Compound	System	Method	Remark	Vacuum level offset ΔE_vac (positive polar face minus negative polar face) [eV]
Pca2_1 ZrO2 (001) slab in vacuum (8 cation layers)	c-axis polarization, 1×2 surface periodicity, positive face gaining and negative face losing 1 O²⁻ per 53 Å²	r²SCAN on r²SCAN+rVV10 geometries	not checked against measurements	-0.42
a free-standing (011) film of 8 cation layers cut from polar orthorhombic (Pca21) Hf0.5Zr0.5O2	polar axis c, Hf and Zr in alternate planes, with 3 HCl taken up on each face per 37 Å² cell	PBEsol on r²SCAN+rVV10 geometries	not checked against measurements; it may have no barrier to the lower form; some molecules are loosely bound and turn easily; sensitive to the arrangement of H; only metastable	-0.52
free-standing wz-AlN(0001) (bulk space group P6_3mc, thickness of 6 cation layers)	2×2 cell, with 1 × (Cl⁻ added on the positive face and H⁺ added on the negative face) per 33 Å² cell, faces named by its polarization as cut	HSE06 on r²SCAN+rVV10 geometries	not checked against measurements; the film left that phase as it relaxed, and what it became depends on the search; sensitive to the arrangement of H	4.08
a free-standing (101) film of 6 cation layers cut from polar orthorhombic (Pmn21) HfO2	indexed on a 3.4 × 5.1 × 3.8 Å cell, with 1 H2O taken up on each face per 26 Å² cell, faces named by its polarization as cut	r²SCAN+rVV10	not checked against measurements; the film left that phase as it relaxed, and what it became depends on the search; sensitive to the arrangement of H	-0.33
a free-standing (0001) film of 6 cation layers cut from wurtzite (P63mc) GaN	2×2 cell, with 1 × (NH2⁻ added on the positive face and H⁺ added on the negative face) per 35 Å² cell	r²SCAN on r²SCAN+rVV10 geometries	not checked against measurements; unsure, as the film's gap is nearly or fully closed in r2SCAN+rVV10; without spin, though a triplet is lower in r2SCAN+rVV10; it may have no barrier to the lower form; sensitive to the arrangement of H; only metastable	-2.57
a free-standing (0001) film of 6 cation layers cut from wurtzite (P63mc) ZnO	2×2 cell, with 1 × (Cl⁻ added on the positive face and H⁺ added on the negative face) per 36 Å² cell	r²SCAN on r²SCAN+rVV10 geometries	not checked against measurements; unsure, as the film's gap is nearly or fully closed in r2SCAN+rVV10; sensitive to the arrangement of H	-1.88